At the DFT-PBEsol level, monoclinic Ga2CuPt4La (C2/m, No. 12) (+0.75% biaxial strain in the (001) plane) (remark: doubtful: it relaxed to a cell whose proportions differ from the given one's by over 8%) shows a DOS within ~0.2 eV of EF of 0.438 states/eV per atom, a strain energy Es of 1.532 meV per atom and an average in-plane stress (σxx + σyy)/2 (tensile > 0) of 2.056 GPa. At the HISS level, tetragonal ZnPt4Co (P4/mmm, No. 123) shows a DOS within ~0.2 eV of EF of 0.291 states/eV per atom, a spin polarization near the Fermi level of -5.55 % and a maximum spin magnetic moment on a single atom of 2.440 Bohr magnetons. At the DFT-PBEsol level, tetragonal Zn2V3 (I4/mmm, No. 139) shows a DOS within ~0.2 eV of EF of 0.739 states/eV per atom. According to LAK, rhombohedral InTiSc2O6 (R3, No. 146) (at 2 GPa) has a DOS within ~0.2 eV of EF of 0.365 states/eV per atom, a spin polarization near the Fermi level of 100 % and a maximum spin magnetic moment on a single atom of 0.792 Bohr magnetons. At the LAK level, CsCl-type AlRe shows a DOS within ~0.2 eV of EF of 1.021 states/eV per atom and a mean carrier speed at the Fermi energy of 5.690 10⁵ m/s. According to DFT-HSE06, monoclinic BiSnNiSb (Pm, No. 6) has a DOS within ~0.2 eV of EF of 0.367 states/eV per atom. At the DFT-PBEsol level, tetragonal PdMn (P4/mmm, No. 123) (at 12 GPa) (remark: not the ground state; doubtful: the average over energy may be far from the value at the Fermi level itself, and can even change the other way) shows a DOS within ~0.2 eV of EF of 0.565 states/eV per atom. According to HISS+SOC, rhombohedral Ag (silver) (R-3m, No. 166) has a DOS within ~0.2 eV of EF of 0.232 states/eV per atom and a mean carrier speed at the Fermi energy of 16.06 10⁵ m/s.